First-principles data

| crystal | symmetry | system | functional | remark | result |
|---|---|---|---|---|---|
| Ba3WO6 | R-3 | electrons | HSE06 + spin-orbit coupling | - | maximum power factor per unit relaxation time (PF/τ) at 300 K 11 ×10¹⁰ W/(m K² s); maximum power factor per unit relaxation time (PF/τ) at 600 K 18 ×10¹⁰ W/(m K² s); maximum power factor per unit relaxation time (PF/τ) at 900 K 20 ×10¹⁰ W/(m K² s) |
| MnSc2VO6 | P1 | - | r2SCAN+U | without LO-TO splitting | top zone-centre optical mode 657 cm-1 |
| Hg3BeTe4 | P-43m | p-type carriers | r2SCAN + spin-orbit coupling | The undoped crystal's own electrons and holes change the coefficient by 10 μV/K or more up to 10¹⁹ per cm³ at 600 K and up to 10¹⁹ at 900 K, and the second set's often at heavier doping and lower temperature too. Those values, of which some even have their sign reversed, hang on the gap, and on giving electrons and holes the same relaxation time. r2SCAN usually makes a gap too narrow. HSE06 gives these bands a gap of 0.63 eV | maximum power factor per unit relaxation time (PF/τ) at 300 K 6.5 ×10¹⁰ W/(m K² s); maximum power factor per unit relaxation time (PF/τ) at 600 K 19 ×10¹⁰ W/(m K² s); maximum power factor per unit relaxation time (PF/τ) at 900 K 38 ×10¹⁰ W/(m K² s) |
| SrCa2WO6 | R3 | - | r²SCAN | - | spontaneous polarization 58.1 μC/cm²; barrier height for polarisation switching, upper bound 39.6 meV/atom; upper bound on the polar well depth 16.4 meV/atom; upper bound on the ideal switching field 31.3 MV/cm; energy of the nonpolar reference structure relative to the polar phase 16.4 meV/atom |
| TaRuSb | F-43m | holes | r2SCAN + spin-orbit coupling | The undoped crystal's own electrons and holes change the coefficient by 10 μV/K or more up to 10¹⁹ per cm³ at 900 K, and the second set's often at heavier doping and lower temperature too. Those values hang on the gap, and on giving electrons and holes the same relaxation time. HSE06 gives these bands a gap of 1.27 eV | Seebeck coefficient at 600 K and a carrier concentration of 1e+18 cm⁻³ 694 μV K⁻¹; Seebeck coefficient at 600 K and a carrier concentration of 1e+19 cm⁻³ 501 μV K⁻¹; Seebeck coefficient at 600 K and a carrier concentration of 1e+20 cm⁻³ 308 μV K⁻¹; Seebeck coefficient at 600 K and a carrier concentration of 1e+21 cm⁻³ 144 μV K⁻¹ |
| ZrTe5 | Cm | p-type carriers | HSE06 + spin-orbit coupling | - | Seebeck coefficient at 900 K and a carrier concentration of 1e+18 cm⁻³ 45 μV K⁻¹; Seebeck coefficient at 900 K and a carrier concentration of 1e+19 cm⁻³ 163 μV K⁻¹; Seebeck coefficient at 900 K and a carrier concentration of 1e+20 cm⁻³ 187 μV K⁻¹; Seebeck coefficient at 900 K and a carrier concentration of 1e+21 cm⁻³ 62 μV K⁻¹ |
| NiAs-type CuSn | - | - | PBEsol + spin-orbit coupling | - | ħω_ph at 50% of cumulative ρ(77 K) 10 meV |
| La2SeSF2 | P4mm | at 300 K | r²SCAN | - | upper cut-off frequency enclosing 50% of the integrated spectral thermal conductivity κ(ω) 59 cm-1; upper cut-off frequency enclosing 90% of the integrated spectral thermal conductivity κ(ω) 142 cm-1 |
| Mg3Nb6O11 | P-3m1 | at 300 K | r²SCAN | - | size of cubic forces relative to harmonic forces in per cent for classical thermal motion 13; four-phonon scattering as a percentage of all scattering of heat-carrying phonons 2; off-diagonal contribution to lattice thermal conductivity in percent 2 |
| Cs3Bi | Fm-3m | electrons | HSE06 + spin-orbit coupling | - | maximum power factor per unit relaxation time (PF/τ) at 300 K 1.4 ×10¹⁰ W/(m K² s); maximum power factor per unit relaxation time (PF/τ) at 600 K 4.3 ×10¹⁰ W/(m K² s); maximum power factor per unit relaxation time (PF/τ) at 900 K 11 ×10¹⁰ W/(m K² s) |
| RbDy2CuSe4 | Cmcm | - | r2SCAN+rVV10 | - | nearest-neighbour bond length d(Cu–Se) 2.43 Å; nearest-neighbour bond length d(Dy–Se) 2.81 Å; nearest-neighbour bond length d(Rb–Se) 3.26 Å |
| AgIn3Te4 | P-4m2 | - | r2SCAN+rVV10 | has imaginary modes | largest imaginary phonon frequency -24 cm-1 |
| KCeSe4 | P4/nbm | - | r2SCAN+rVV10 | - | total magnetic moment per atom 0.00 μB/atom |
| As2TeSe2 | C2/m | electrons | HSE06 + spin-orbit coupling | - | Seebeck coefficient at 600 K and a carrier concentration of 1e+18 cm⁻³ -486 μV K⁻¹; Seebeck coefficient at 600 K and a carrier concentration of 1e+19 cm⁻³ -290 μV K⁻¹; Seebeck coefficient at 600 K and a carrier concentration of 1e+20 cm⁻³ -117 μV K⁻¹; Seebeck coefficient at 600 K and a carrier concentration of 1e+21 cm⁻³ -68 μV K⁻¹ |
| GaCrS3 | C2/c | - | r²SCAN | without LO-TO splitting | top zone-centre optical mode 399 cm-1 |
| Cs2NaYCl6 | Fm-3m | - | r2SCAN+rVV10 | - | phonon free energy at 50 K 22 meV/atom; phonon free energy at 100 K 14 meV/atom; phonon free energy at 200 K -15 meV/atom; phonon free energy at 298 K -55 meV/atom; phonon free energy at 600 K -221 meV/atom; phonon free energy at 1000 K -501 meV/atom |
| Li2AuTl | F-43m | p-type carriers | r2SCAN + spin-orbit coupling | The undoped crystal's own electrons and holes change the coefficient by 10 μV/K or more up to 10²¹ per cm³ at 300 K, up to 10²¹ at 600 K and up to 10²¹ at 900 K, and the second set's often at heavier doping and lower temperature too. Those values, of which some even have their sign reversed, hang on the overlap, and on giving electrons and holes the same relaxation time. r2SCAN can close a real gap. HSE06 gives these bands no gap | Seebeck coefficient at 900 K and a carrier concentration of 1e+18 cm⁻³ -1 μV K⁻¹; Seebeck coefficient at 900 K and a carrier concentration of 1e+19 cm⁻³ -1 μV K⁻¹; Seebeck coefficient at 900 K and a carrier concentration of 1e+20 cm⁻³ -1 μV K⁻¹; Seebeck coefficient at 900 K and a carrier concentration of 1e+21 cm⁻³ -2 μV K⁻¹ |
| BaCr(PO4)2 | C2/m | at 300 K | r2SCAN+U | - | upper cut-off frequency enclosing 50% of the integrated spectral thermal conductivity κ(ω) 82 cm-1; upper cut-off frequency enclosing 90% of the integrated spectral thermal conductivity κ(ω) 355 cm-1 |
| AgMg2InS4 | Cm | - | r²SCAN | signs depend on the cell's orientation | piezoelectric coefficient e31 0.43 C/m²; piezoelectric coefficient e32 -0.02 C/m²; piezoelectric coefficient e33 -0.05 C/m²; piezoelectric coefficient e35 0.09 C/m² |
| Zr3O3N2 | Cm | - | r²SCAN | signs depend on the cell's orientation | piezo coefficient d11 0.1 pC/N; piezo coefficient d12 1.2 pC/N; piezo coefficient d13 -0.3 pC/N; piezo coefficient d15 -0.2 pC/N; piezo coefficient d24 0.8 pC/N; piezo coefficient d26 4.3 pC/N |
| Ag3CrO4F | P-43m | - | r²SCAN | - | largest electro-optic tensor element rij 3.73 pm/V; largest product of the cubed refractive index and the Pockels coefficient 48.2 pm/V; maximum n³r/ε with ε along the applied field 4.47 pm/V; refractive index 2.346 |
| K2AgAs | Cmcm | - | r2SCAN and r2SCAN+rVV10 | - | optical dielectric constant 6.26; lattice contribution to the static dielectric constant 4.00; refractive index 2.50; n_max − n_min 0.571; normal-incidence reflectance below the band gap 0.184; electronic polarizability 17.6 Å³ per formula unit |
| Al5C3N | P63/mmc | - | r²SCAN | - | temperature derivative of the valence band maximum energy at 300 K without thermal expansion 0.19 meV/K; zero-point shift ΔE_VBM without lattice expansion 152 meV; electron–phonon renormalisation of the valence band maximum at 300 K with fixed lattice parameters 182 meV |
| PtGeSe4 | C2/m | at 600 K | r2SCAN+rVV10 | - | median vg (heat carriers, highest-κ direction) 2.0 km/s; median τph (heat carriers, highest-κ direction) 12 ps |
| Ba2HfO2S2 | I4/mmm | at 300 K | r²SCAN | - | κ_lat 3.1 W/m-K; lattice thermal conductivity without isotope scattering 3.1 W/m-K; lattice thermal conductivity of a polycrystal with 100 nm grains 2.5 W/m-K; lattice component of thermal diffusivity 1.7 mm²/s; isochoric volumetric heat capacity 1.78 MJ/(m³ K); specific-heat-weighted anharmonic phonon linewidth in percent of frequency 3.2 |
| BaLu2O4 | Cmcm | - | r²SCAN | - | rms displacement of O along the a axis at 298 K 0.078 Å; √⟨u_b²⟩ of O at 298 K 0.082 Å; square root of the c-axis mean-square displacement (MSD) of O at 298 K 0.078 Å |
| BeSnAsP | I212121 | - | r²SCAN | - | volume per atom 21.0 A^3/atom |
| CuFeAsO6 | C2/c | at 300 K | r2SCAN+U | - | upper cut-off frequency enclosing 50% of the integrated spectral thermal conductivity κ(ω) 86 cm-1; upper cut-off frequency enclosing 90% of the integrated spectral thermal conductivity κ(ω) 237 cm-1 |
| Ag3BiS3 | R3c | - | r²SCAN | - | calculated energy band gap 1.12 eV |
| GaSbS3 | Pnma | - | r2SCAN + spin-orbit coupling | - | thermoelectric power of the undoped crystal at 900 K with density-of-states scattering -887 μV K⁻¹ |
| ZrIrBi | F-43m | at 300 K | r²SCAN | - | upper cut-off frequency enclosing 50% of the integrated spectral thermal conductivity κ(ω) 55 cm-1; upper cut-off frequency enclosing 90% of the integrated spectral thermal conductivity κ(ω) 103 cm-1 |
| Ba3YRhO6 | R-3c | - | r²SCAN | - | average on-site IFC (Ba) 109 N/m; average on-site IFC (Y) 269 N/m; average on-site IFC (Rh) 427 N/m; average on-site IFC (O) 139 N/m |